r2SCAN meta-GGA predicts that Cr1 Ge1 La1 O5 (C2/c) has a density of 5.69 g cm⁻³ and an atomisation energy per atom of 5.85 eV per atom.